Simulation summary

formula & space group & system & method & remark & specific surface energy [J/m^2] \\
\hline
Ag₂HgS₃SiTe(0 1 0) surface & Cm, #8 & 11.9 Å slab & r²SCAN & - & 0.27 \\
Mg₆Sn₃Sr₂(10-10) surface & P-62m, #189 & 14.9 Å slab & PBEsol & - & 0.63 \\
STeY₂(11-20) surface & R3m, #160 & 7.9 Å slab & r2SCAN+rVV10 & - & 1.19 \\
GeNTi₂(11-20) surface & R-3m, #166 & 6.0 Å slab & HSE06 & doubtful: it includes the strain energy of another functional's geometry & 1.86 \\
BaBi₃Ti(10-10) surface & P6₃/mmc, #194 & 19.5 Å slab & PET-OMAD-S (machine-learned potential) & - & 0.24 \\
AuZn₂Zr(1 1 0) surface & F-43m, #216 & 4.5 Å slab & PET-OMat-S (machine-learned potential) & - & 1.08 \\
Ni₃Sr₂(1 1 0) surface & Cmce, #64 & 4.5 Å slab & LDA & - & 1.10 \\
CdMg₂Se₅Zn₂(1 0 0) surface & I-4m2, #119 & 8.2 Å slab & r2SCAN+D4 & - & 0.53 \\
Mo₅W₂(0 0 1) surface & I4/mmm, #139 & 11.0 Å slab & rVV10 & doubtful: it includes the strain energy of another functional's geometry & 3.56 \\
Co₄NiPt(11-20) surface & P6/mmm, #191 & 4.0 Å slab & EAM (force field) & - & 2.11 \\
Ni₄P₂Ta(0 0 1) surface & P4₂/mnm, #136 & 5.2 Å slab & PBEsol & - & 2.30 \\
Bi₃Pd₂Sr₂(1 0 0) surface & C2/m, #12 & 5.3 Å slab & PET-MAD-S 1.6 (machine-learned potential) & - & 0.47 \\